Calculated properties

| Crystal | Symmetry | Case | Theory | Remark | Result |
|---|---|---|---|---|---|
| SrAg4Zn | P-6m2 | - | r²SCAN+SOC | - | atomic volume 21 Å^3/atom |
| monoclinic Ag2SiTe3 | Cm, monoclinic | Au-on-Ag substitution, 1/12 substitution | GGA-PBEsol | - | substitution energy E_sub 0.2 eV |
| monoclinic Zr3TiSe2Te6 | P2/m, monoclinic | - | HSE06+D3(BJ) | - | near-Fermi-level density of states (DOS, window half-width ≈ 0.4 eV) 0.182 states/eV per atom |
| trigonal SrCa2N2 | P-3m1, trigonal | (11-20) slab, slab thickness = 5.9 Å | GGA-PBEsol | - | conduction band minimum below the vacuum level 2.4 eV |
| tetragonal Cs3MnI5 | I4/mcm, tetragonal | - | AM05 | - | largest local spin magnetic moment μ_spin 4.255 μB |
| monoclinic Sr2SnS3 | C2/c, monoclinic | - | r²SCAN | - | atomic volume 27 Å^3/atom |
| orthorhombic beryllium silicon nitride | - | Cr-on-Si substitution, 1/8 substitution | SevenNet-0 (machine-learned potential) | - | substitution energy E_sub 3.0 eV |
| rhombohedral Ga2Al2N3P | R3m, rhombohedral | (11-20) slab, slab thickness = 6.5 Å | r²SCAN | - | computed electronic band gap 1.5 eV |
| trigonal GeBi4Se7 | P-3m1, trigonal | Te-on-Se substitution (site 1 of 4), 1/21 substitution | DFT-LDA | - | computed largest spacing between adjacent energy levels near the Fermi level 0.326 eV; computed energy gap between occupied and unoccupied states 0.326 eV |
| trigonal VTe2 (vanadium ditelluride) | P-3m1, trigonal | Pt-on-vanadium substitution, 1/9 substitution | rVV10 | - | near-Fermi-level density of states (DOS, window half-width ≈ 0.4 eV) 0.723 states/eV per atom; spin polarization near the Fermi level 48.57 %; cell spin magnetic moment 10.48 μB; largest local spin magnetic moment μ_spin 1.469 μB |
| AgCu3Au4Sn4 | C2/m | (010) surface, 19.6 Å film | r²SCAN+D3(BJ)-ATM | - | electron work function 4.7 eV |
| trigonal Pd2AgS3 | P-3m1, trigonal | neutral S vacancy, 36-atom cell, μi = μi(pure element) | r²SCAN+rVV10 | doubtful: it includes the strain energy of another functional's geometry | E_f 1.9 eV |